Formula, Symmetry, Case, Method, EA [eV]
Mg2MnI6, P-31m, "sheet, 1 layer", HSE06, 2.82
orthorhombic Ag₂SnTe₃, "Cmc2₁, No. 36", "(110) surface plane, d_slab = 13.5 Å", r2SCAN, 4.39